Compound & Space group & System & Method & Result \\
\hline
PtRuWTi & #99 & - & GGA-PBEsol & mean density of states in a window of roughly ±0.2 eV centred on E$_F$ 0.798 states/eV per atom; average electron speed at the Fermi level 3.330 10⁵ m/s \\
Mo$_2$W$_2$Ta & #12 & -0.8% biaxial strain in the (001) plane & GGA-PBEsol & mean density of states in a window of roughly ±0.2 eV centred on E$_F$ 0.436 states/eV per atom; elastic strain energy 2.983 meV per atom; mean in-plane stress (negative in compression) -3.712 GPa \\
TaRuCo2 & P4/mmm & - & LAK & mean density of states in a window of roughly ±0.2 eV centred on E$_F$ 0.844 states/eV per atom; average electron speed at the Fermi level 3.373 10⁵ m/s \\
NbTiMoN3 & Amm2 & - & DFT-LDA & mean density of states in a window of roughly ±0.2 eV centred on E$_F$ 0.132 states/eV per atom \\
C15 Ni$_2$Hf & #227 & - & DFT-LDA & mean density of states in a window of roughly ±0.2 eV centred on E$_F$ 0.670 states/eV per atom \\
SnAuCu$_2$ & #216 & - & WC & mean density of states in a window of roughly ±0.2 eV centred on E$_F$ 0.238 states/eV per atom; average electron speed at the Fermi level 10.81 10⁵ m/s \\
PdCo$_2$ & #140 & - & DFT-LDA & mean density of states in a window of roughly ±0.2 eV centred on E$_F$ 1.313 states/eV per atom; spin polarization near E$_F$ -75.05 %; largest local magnetic moment (spin contribution) 1.788 μ_B \\
SnCuO$_2$ & #99 & -2% uniaxial strain along [100] & PW91 & mean density of states in a window of roughly ±0.2 eV centred on E$_F$ 0.405 states/eV per atom; average electron speed at the Fermi level 3.544 10⁵ m/s \\
VTiO$_4$ & #119 & started as F222 & WC & mean density of states in a window of roughly ±0.2 eV centred on E$_F$ 0.546 states/eV per atom; spin polarization near E$_F$ 93.44 %; largest local magnetic moment (spin contribution) 0.943 μ_B \\
Cu3ZnO4 & Imm2 & - & GGA-PBE & mean density of states in a window of roughly ±0.2 eV centred on E$_F$ 0.542 states/eV per atom; spin polarization near E$_F$ -17.07 %; largest local magnetic moment (spin contribution) 0.551 μ_B \\
TaSi & Fm-3m & - & PBEsol+SOC & mean density of states in a window of roughly ±0.2 eV centred on E$_F$ 0.619 states/eV per atom; average electron speed at the Fermi level 6.197 10⁵ m/s \\
SnPbY$_6$ & #123 & - & PBE+SOC & mean density of states in a window of roughly ±0.2 eV centred on E$_F$ 1.523 states/eV per atom \\